DFT results

Crystal; Space group; Method; Remark; Result
monoclinic InNi₂Mg₂; No. 15; r2SCAN meta-GGA; -; "unsigned quadrupole coupling constant (QCC) of Ni 4.95 MHz; highest nuclear quadrupole resonance frequency of nickel 2.58 MHz; principal EFG component V_zz at the In site -14.9 ×10²¹ V/m²; In-site field-gradient asymmetry parameter 0.24; unsigned quadrupole coupling constant (QCC) of In 279 MHz; highest nuclear quadrupole resonance frequency of indium 46.2 MHz"
monoclinic Pt₈Pd₂Zr; No. 12; r2SCAN meta-GGA; -; elastic tensor component C46 0.8 GPa
orthorhombic Cu₂GeS₃ (copper germanium sulfide); No. 43; r2SCAN shifted to the HSE06 gap; -; "long-wavelength index of refraction 3.08; clamped-ion dielectric permittivity ε(∞) 9.47; n(589 nm) 3.50; birefringence in the long-wavelength limit 0.007; birefringence (λ = 589 nm) 0.313; direct absorption onset at α = 1 μm⁻¹ 1.13 eV"
tetragonal Pt₇ScSr₂P₃; No. 119; r2SCAN meta-GGA; -; "Bader volume averaged over Sr sites 15.9 Å³; Bader volume averaged over Sc sites 9.4 Å³; Bader volume averaged over Pt sites 20.4 Å³; Bader volume averaged over P sites 15.4 Å³"
tetragonal IrRh₂Cr; No. 123; r2SCAN meta-GGA; -; "D(E_F) with spin-orbit interaction 0.92 per eV per atom; E_coh with spin-orbit coupling 5.28 eV per atom"
monoclinic RaLi₃As₂; No. 12; r2SCAN+SOC; -; "spin splitting ΔE_VB 0.00 meV; α (VB spin splitting) 0.00 eV Å; conduction-band spin splitting Δ_c 0.00 meV; conduction-band spin-splitting constant α 0.00 eV Å"
triclinic VSn₂KF₈; No. 2; HSE06 hybrid DFT; -; "calculated minimum direct band gap 3.55 eV; calculated band-gap energy (incl. SOC) 3.45 eV"
triclinic C₁₁H₉Br₃Cu₂N₂O₂; No. 2; r2SCAN+rVV10; -; "electron effective mass m_n* (density of states) 4.4 m0; conduction-band effective DOS at room temperature 2.3e+20 cm^-3; separation between the lowest conduction band and the next one of the same spin 0.01 eV; absolute energy difference between the majority- and minority-spin conduction band edges 1.71 eV; effective hole mass 32 m0; m*_DOS,h 9.9 m0"
hexagonal Ru₆Ta₇B₈; No. 175; r2SCAN meta-GGA; -; "minimum B–B interatomic distance 1.85 Å; NN Ru–B separation 2.23 Å; NN Ta–B separation 2.36 Å"
Sr2RuNbO6; I4/m; r2SCAN meta-GGA; -; "width of the photon-energy range with hyperbolic dispersion 0.09 eV; mean interband ε″ (800–2500 nm) 0.10"
Zn5In; P4/mmm; r2SCAN meta-GGA; elastically unstable; density 7.48 g/cm³
Mg2Co5GaSi2; P4/mbm; r2SCAN meta-GGA; -; "silicon 3p occupation number per atom 3.2; occupied Si 3p band centre relative to E_F -4.61 eV"
C12H8CdN4O2; P21/c; r2SCAN+rVV10; -; "Bader volume averaged over Cd sites 15.0 Å³; Bader volume averaged over C sites 9.9 Å³; Bader volume averaged over O sites 16.5 Å³; Bader volume averaged over N sites 13.2 Å³; Bader volume averaged over H sites 6.7 Å³"
hexagonal La₅Sb₃; No. 193; r2SCAN+rVV10; -; incompressibility 56 GPa
monoclinic Ce₂CaRb₃S₆; No. 12; HSE06 hybrid DFT; -; calculated band-gap energy 0.3 eV
hexagonal CoBa₃Sb₂O₉; No. 194; r2SCAN+U; -; "electron eff. mass (ab plane) 0.39 m0; electron effective mass along c 0.37 m0"